Computed values

compound, symmetry, case, theory, remark, result
BaSrPdGa, "R3m, no. 160", -, HSE, -, elastic Debye temperature 94.01 K
Sc3CoAl3Ge2, P-62m, +0.5% biaxial strain in the (10-10) plane, SevenNet-l3i5 (machine-learned potential), -, lowest optical phonon at the zone centre (negative if imaginary) 119.7 cm⁻¹
MgSbAs, I212121, -, GGA-PBEsol, doubtful, mean electronic relative permittivity 15.03; long-wavelength refractive index (mean over directions) 3.876
Ta5Mo3, "Pmm2, no. 25", -, PET-OMat-S (machine-learned potential), -, formation energy -0.11 eV/atom
NiCo2Ga3, P4/mmm, -, GGA-PBEsol, -, bulk modulus 192 GPa
SeO2, P42/mbc, -3% biaxial strain in the (001) plane, HSE06+D3(BJ), without LO-TO splitting, highest zone-center phonon 975 cm-1
ZnGa2SnAs4, "I-42m, no. 121", -, PET-OMat-S (machine-learned potential), -, formation energy -0.25 eV/atom
Mg2BrI3, Pm, -, HSE06+D3, -, lattice constant a 6.981 Å; lattice constant b 4.083 Å; lattice constant c 7.049 Å; density 4.208 g/cm³; mean distance to the nearest neighbour 2.806 Å; mean distance from Br to its 3 nearest neighbours 2.721 Å